According to r2SCAN meta-GGA, Au substituting for Si at the Σ5 (310)[001] symmetric tilt grain boundary in diamond-cubic Si (substituting for Si 1.9 Å from the boundary plane, charge 0, one solute atom per 0.94 nm²) (remark: not checked against measurements) has a segregation energy from a substitutional site in bulk Si (negative if bound) of -0.65 eV.